First-principles data

Formula & Functional & Remark & Thermodynamic threshold (T = 0 K) [eV] \\
\hline
gas-phase dissociative ionization e⁻ + GeMe(vinyl) → Ge(vinyl) + CH3⁺ + 2 e⁻ & PBE0-D3(BJ)//ωB97X-D3(BJ) & not checked against measurements & 12.70 \\
gas-phase electron-impact dissociative ionization WO2F2 + e⁻ → F⁺ + WO2F + 2e⁻ & ωB97M-V//ωB97X-D3(BJ) & not checked against measurements & 23.45 \\
electron-induced heterolytic cleavage SiH2(C2H4) → SiH(C2H4)⁺ + H⁻ with isomerization of the cation in the gas phase & ωB97M-V//ωB97X-D3(BJ) & not checked against measurements & 9.70 \\
e + SnH3(CF3) → CF3 + SnH3+ + 2e (dissociative ionization, gas phase) & PBE0-D3(BJ)//ωB97X-D3(BJ) & not checked against measurements & 10.32 \\
gas-phase ion-pair formation e⁻ + InMe(NH2)2 → In(NH2)2⁺ + CH3⁻ + e⁻ & B2GP-PLYP-D3(BJ)//ωB97X-D3(BJ) & not checked against measurements & 9.38 \\
gas-phase dissociative ionization e⁻ + MoEt → Mo + C2H5⁺ + 2 e⁻ & B2GP-PLYP-D3(BJ)//ωB97X-D3(BJ) & not checked against measurements & 10.01 \\
gas-phase ion-pair formation e⁻ + GeMe2(OMe)2 → GeMe(OMe)2⁺ + CH3⁻ + e⁻ & ωB97M-V//ωB97X-D3(BJ) & not checked against measurements & 9.98 \\
the gas-phase dissociative ionization e⁻ + IrOCl4 → IrCl4 + O⁺ + 2 e⁻ & CCSD(T)//ωB97X-D3(BJ) & not checked against measurements; some of this molecule's thresholds have a large triples correction & 16.63 \\